First-principles data

intermetallic Cu3In (Pmmn) | PBEsol | theoretical bandgap 0.0 eV
tin telluride Sn2Te3 (R-3m), biaxially strained by +3% in the (0001) plane, cell otherwise fixed | HSE06 | theoretical bandgap 0.0 eV
Tl2O6BrCl (R3m) | HSE06 | theoretical bandgap 5.5 eV
Zr3GeAs (Cmcm) | HSE06 | theoretical bandgap 0.0 eV
Al4B3As7 (Imm2) | PBE0-1/3 | theoretical bandgap 2.5 eV
NiF3 (R-3) | PBEsol | theoretical bandgap 0.2 eV
Pd7Pb (Fm-3m), on the lattice of Ag7Pb | LDA | theoretical bandgap 0.0 eV
guanajuatite (dibismuth triselenide), uniaxial [010] strain of -0.75% | PBEsol | theoretical bandgap 0.9 eV; vs measured: unstrained Bi2Se3 (R-3m): band gap = 0.3 eV (298 K)
Sc2Zr3Co2 (C2/m), at 3 GPa | HSE06 | theoretical bandgap 0.0 eV
Cr3Sn (Pm-3n) | WC | theoretical bandgap 0.0 eV
NaLaTi2O6 (P4/mmm), -1.6% uniaxial strain along [110] | HSEsol | theoretical bandgap 3.4 eV
intermetallic Nb4VRh5 (P4/mmm) | PBEsol | theoretical bandgap 0.0 eV
K2H2Te (C2/c) | HSE06 | theoretical bandgap 4.1 eV
C13H11Br2N2Sb (Cm), under 8 GPa | HSE06 (remark: doubtful: the cell isn't fully relaxed) | theoretical bandgap 2.5 eV
hafnium titanium chromium carbide HfTi3CrC5 (R3m), -0.75% (0001) biaxial strain | LDA | theoretical bandgap 0.0 eV
SnO2 (tin(IV) oxide) (Fd-3m), sheared by +1.5% between the [110] and [001] axes | HSE06@PBE | theoretical bandgap 3.6 eV; vs measured: unstrained SnO2 (rutile, P42/mnm): band gap = 3.5 eV